First-principles data

1. barium zinc tungstate [Fm-3m]: HSE06 minimum vertical separation between the two lowest conduction bands near the CBM (HSE06, up to 5 eV) 0.63 eV